Crystal  Symmetry  Case  Method  Remark  Result
the reaction CH2CCCCH2* → CH2CCCCH* + H* on Co/Si-terminated CoSi2(110)  -  -  rev-vdW-DF2  -  stretched C-H bond length in the TS geometry (bond breaking) 1.73 angstrom; imaginary frequency of the transition state (magnitude, rigid slab) 742 cm-1; q<sub>Bader</sub>(ads) at the TS -2.70 e; ZPE difference between transition state and initial state -0.12 eV
Pd(CO)<sub>3</sub>⁻ formation from gaseous Pd(CO)<sub>4</sub> by electron-induced dipolar dissociation with loss of CO⁺  -  -  B2GP-PLYP-D3(BJ)//ωB97X-D3(BJ)  not checked against measurements  0 K thermochemical threshold energy 13.70 eV
bixbyite In<sub>2</sub>O<sub>3</sub>  -  substitutional Cu on the In site (Cu<sub>In</sub>), lowest formation energy configuration for each q  HSE  the supercell may bias an open shell's anisotropy; not checked against measurements  formation energy change ΔE<sub>form</sub> of the defect in charge state 0 for a -1.5% hydrostatic change in cell volume -141 meV; formation energy change ΔE<sub>form</sub> of the defect in charge state 0 for a +1.5% hydrostatic change in cell volume 132 meV; change in defect formation energy at -2% biaxial strain in the (001) plane, most favorable orientation, charge state 0 -196 meV; change in defect formation energy at +2% biaxial strain in the (001) plane, most favorable orientation, charge state 0 177 meV; ΔE<sub>form</sub> (-1% strain, uniaxial stress ∥ [110], q = 0, most stable orientation) -41 meV; ΔE<sub>form</sub> (+1% strain, uniaxial stress ∥ [110], q = 0, most stable orientation) 22 meV
gas-phase formation of RhH(PF₃)₂ and SiHCl₃ from RhCl(PF₃)₂ and SiH₂Cl₂ via ligand exchange  -  -  transition-state theory with Eckart tunneling on ωB97M-V//ωB97X-D3(BJ)  not checked against measurements; overstated, as the saddle lies below the reactants  log10(k<sub>∞</sub>/k<sub>coll</sub>) at 100 °C -0.2; log10(k<sub>∞</sub>/k<sub>coll</sub>) at 200 °C -1.1; log10(k<sub>∞</sub>/k<sub>coll</sub>) at 300 °C -2.0; log10(k<sub>∞</sub>/k<sub>coll</sub>) at 400 °C -2.7
missing O atom near the interface of amorphous Al<sub>2</sub>O<sub>3</sub> with amorphous InGaZn<sub>4</sub>O<sub>7</sub>  -  3.7 Å from interface 1 in a-InGaZn<sub>4</sub>O<sub>7</sub>, coordinated by 1 In and 3 Zn  TASK  one site in one model; shallow levels aren't counted; a lower structure may be missing  most stable defect charge state with the Fermi energy at the amorphous InGaZn<sub>4</sub>O<sub>7</sub> valence-band edge 2 e; q(E<sub>F</sub> = E<sub>CBM</sub>), a-InGaZn<sub>4</sub>O<sub>7</sub> 0.00 e
β-Si<sub>3</sub>N<sub>4</sub>(0001) (NH<sub>2</sub>: 6.0 nm⁻², NH: 6.0 nm⁻²)  -  etch step (*N)2(*NH)Si(OH) + H2O(g) → (*N)2Si(OH)2···*NH2 (H2O adding across the Si-N back bond (to *NH), with a neighbouring group of the surface as the proton's relay), in-plane cell area of 1.50 nm²  r²SCAN+rVV10  charges from the smooth valence density  sum of the Bader charges of the atoms from the gas phase at the TS -0.28 e; Bader charge summed over all atoms from the incoming gas in the adsorbed-product configuration -0.35 e
an isolated pair of neutral Zr and Rh atoms  -  lowest electronic state found, spin-unrestricted  scalar-relativistic r²SCAN  -  net unpaired electron count at an internuclear distance of 0.3 Å 3; net unpaired electron count at an internuclear distance of 0.35 Å 1; net unpaired electron count at an internuclear distance of 0.45 Å 3; net unpaired electron count at an internuclear distance of 0.5 Å 3; net unpaired electron count at an internuclear distance of 0.6 Å 3; net unpaired electron count at an internuclear distance of 0.7 Å 3
otherwise H-covered Si(001)-2×1  -  band of the Si-H stretch of SiH bonded to three Si (one mode per cell) at the reacting site after the step Si2H6(g) → Si2H5* + H* (at the two atoms of one dimer (bare Si and bare Si)), 2.4 nm² cell  GGA-PBEsol  the product may have lower forms  average interatomic distance in the bonds that stretch 1.507 angstrom
the aqueous oxidation of the Si-Si bond of Si(SiH3)2(OH)-SiH3 (a cluster model of silicon) by HO2⁻  -  2 further explicit waters, etchant at 1 mol/L, multistep oxidation  LC-ωPBE-D3(BJ)/SMD//B3LYP-D4  this method missed its lab check; the change with temperature is unreliable  base-10 logarithm of the per-bond Eyring rate in s⁻¹ at 80 °C and an etchant concentration of 1 mol L⁻¹ 5.0
gas-phase reaction W(NtBu)2(OiPr)2 → W(NtBu)2(OiPr) + OiPr  -  -  a collision-limit estimate on ωB97M(2)//PBE0-D3(BJ)  not checked against measurements  log₁₀ of the upper-bound high-pressure-limit rate coefficient in s⁻¹ at 200 °C -27.0; log₁₀ of the upper-bound high-pressure-limit rate coefficient in s⁻¹ at 300 °C -18.6; log₁₀ of the upper-bound high-pressure-limit rate coefficient in s⁻¹ at 400 °C -12.6
gas-phase dissociative attachment (e + GaCl<sub>2</sub>(NC<sub>4</sub>H<sub>8</sub>) → NC<sub>4</sub>H<sub>8</sub>⁻ + GaCl<sub>2</sub>)  -  ligand: pyrrolidino  B2GP-PLYP-D3(BJ)//ωB97X-D3(BJ)  not checked against measurements  0 K thermochemical threshold energy 2.67 eV
amorphous indium zinc oxide with an atomic In:Zn ratio of 1:5  -  O atom (bonded to 2 In and 2 Zn at 1.97 to 2.35 Å), melt-quench model no. 2, without defects  HSE06 on r²SCAN geometries  such values missed their lab check; a learned potential made the glass  ¹⁷O quadrupole coupling C_Q (eQV_zz/h) -2.22 MHz
a shorted capacitor of polar (Pca21) HfO2 (001) between Ti-ended TiN(111) electrodes  -  6 cation planes thick, rock-salt TiN strained to fit the film, abrupt single-domain model, polarization counted from cubic fluorite  r²SCAN+rVV10  not checked against measurements; the film is so thin that its interfaces distort its middle  out-of-plane electric field in the film (negative when opposite to the polarization) 0.6 MV/cm
MoCl2  Cmce  -  rev-vdW-DF2  not checked against measurements  harmonic ΔG of formation from Mo(s) + Cl<sub>2</sub>(g) at 200 °C and 1 bar Cl<sub>2</sub> -0.796 eV atom⁻¹; harmonic ΔG of formation from Mo(s) + Cl<sub>2</sub>(g) at 300 °C and 1 bar Cl<sub>2</sub> -0.741 eV atom⁻¹; harmonic ΔG of formation from Mo(s) + Cl<sub>2</sub>(g) at 400 °C and 1 bar Cl<sub>2</sub> -0.687 eV atom⁻¹
bare W(110) versus methylated amorphous SiO<sub>2</sub> (a model of SiOCH), with 2.8 Si-CH<sub>3</sub> and 1.4 OH per nm²  -  initial uptake of tetrakis(dimethylamido)hafnium after the inhibitor 3-hexyne (100 Pa; a full layer wherever it stays), precursor partial pressure 10 Pa  transition-state theory on optB88-vdW//r²SCAN+rVV10 (no better than guessing on published processes)  r2SCAN+rVV10 missed its lab check on sticking probabilities; first steps on ideal surfaces, not a film's selectivity; one patch of a glass that a learned potential made; the slab may have a lower form; this approach missed its lab check on selectivity; uptake on SiOCH may be too high; uptake on W(110) is rough  log10 of the relative uptake rate on W(110) versus SiOCH at 150 °C -20.1; log10 of the relative uptake rate on W(110) versus SiOCH at 250 °C -18.3; log10 of the relative uptake rate on W(110) versus SiOCH at 350 °C -17.1
rupture of the Si–O linkage of Si(OSiH<sub>3</sub>)<sub>2</sub>(OH)-OSiH<sub>3</sub> (a molecular model of SiO<sub>2</sub>) on attack by HF together with CH3COOH in water  -  3 additional explicit water molecules, 1 M preassociated etchant, associative pathway  ωB97M-V/C-PCM//B3LYP-D4  this method missed its lab check; the change with temperature is unreliable  log10 of the per-bond transition state theory rate in s⁻¹ at 80 °C with 1 M preformed etchant complex 2.2